Computed values

HSE06 hybrid DFT run on Sn2CdPb2S5 [C2/m] finished: computed maximum bandgap in the neighbourhood of the Fermi energy = 0.657 eV, computed gap between the highest occupied and lowest unoccupied levels = 0.657 eV
HSE06 hybrid DFT run on MoCuO4-III, Cl atom occupying an O lattice site (next to 1 Cu and 2 Mo), 6.25% Cl (remark: not the ground state; doubtful: the run may have ended in a false, metastable or unconverged electronic or spin state) finished: computed maximum bandgap in the neighbourhood of the Fermi energy = 2.224 eV, computed gap between the highest occupied and lowest unoccupied levels = 0.000 eV, highest spin magnetic moment among all atomic sites = 0.747 μB
r²SCAN+rVV10 run on stibnite Sb2S3 [Pnma], Ta atom occupying a Sb lattice site (5-fold site), 1 in 16 (remark: doubtful: the moment doesn't fit the electron count, so bands are partly filled on this k-mesh) finished: computed maximum bandgap in the neighbourhood of the Fermi energy = 0.900 eV, computed gap between the highest occupied and lowest unoccupied levels = 0.000 eV; vs expt.: undoped Sb2S3 (Pnma): band gap = 1.78 eV (direct)
GGA-PBEsol run on CrCu2S4, neutral Cu antisite on the S site in a sheet, 28-atom cell finished: computed maximum bandgap in the neighbourhood of the Fermi energy = 0.458 eV, computed gap between the highest occupied and lowest unoccupied levels = 0.000 eV
DD-RSH-CAM run on Zn2BaB2O6 [P-1], Al atom occupying a Zn lattice site, 1 in 6 finished: computed maximum bandgap in the neighbourhood of the Fermi energy = 3.424 eV, computed gap between the highest occupied and lowest unoccupied levels = 2.956 eV, net magnetic moment of the simulation cell (spin only) = 1 μB, highest spin magnetic moment among all atomic sites = 0.233 μB
GGA-PBEsol run on hexagonal-diamond Ge [P63/mmc], Fe substituting for Ge, 1 in 48 finished: computed maximum bandgap in the neighbourhood of the Fermi energy = 0.279 eV, computed gap between the highest occupied and lowest unoccupied levels = 0.279 eV
PBEsol+D3 run on Si4CGe3 [C2] finished: computed maximum bandgap in the neighbourhood of the Fermi energy = 0.378 eV, computed gap between the highest occupied and lowest unoccupied levels = 0.378 eV
HSE06 hybrid DFT run on SnCdCu2S2Se2 [Fmm2], Te atom occupying a Se lattice site, 1 in 8 (remark: doubtful) finished: computed maximum bandgap in the neighbourhood of the Fermi energy = 0.838 eV
HSE06 hybrid DFT run on TaVO5 [Pnma], Pb substituting for V, 1 in 4 finished: computed maximum bandgap in the neighbourhood of the Fermi energy = 2.223 eV, computed gap between the highest occupied and lowest unoccupied levels = 2.223 eV, net magnetic moment of the simulation cell (spin only) = 1 μB, highest spin magnetic moment among all atomic sites = 0.788 μB
HSE06 hybrid DFT run on Nb2BaLi2O7 [I4/mmm], neutral Nb self-interstitial, 24-atom cell (remark: doubtful: a label or description may not fit the structure that was computed) finished: computed maximum bandgap in the neighbourhood of the Fermi energy = 2.442 eV
DFT-LDA run on Zn4Hg2S3Se3 [P1], neutral Zn-site vacancy (site 1 of 4), 24-atom cell finished: computed maximum bandgap in the neighbourhood of the Fermi energy = 0.594 eV, computed gap between the highest occupied and lowest unoccupied levels = 0.000 eV
HSE06 hybrid DFT run on AgBa8As5 [I-4], neutral Ba-site vacancy (site 2 of 2), 28-atom cell finished: computed maximum bandgap in the neighbourhood of the Fermi energy = 1.067 eV, computed gap between the highest occupied and lowest unoccupied levels = 1.067 eV